* LuFe$_{2}$SiC (No. 63): r2SCAN formation energy -0.45 eV/atom
* LaYO$_{2}$Cl$_{2}$ (No. 51): r2SCAN formation energy -3.46 eV/atom